First-principles data

tetragonal Au$_{5}$Mg$_{4}$Y (P4/mmm), Ga substitutional on Au (site 1 of 3), site fraction 1/20 by r²SCAN => average nearest-neighbor distance at the 14-coordinate dopant site 3.048 Å, change in cell volume per atom 0.265 %
Ca3ScAu4 (P4/mmm), Ag substituting for Au (14-fold site), 1 in 16 by r²SCAN => average nearest-neighbor distance at the 14-coordinate dopant site 3.332 Å, change in cell volume per atom 0.270 %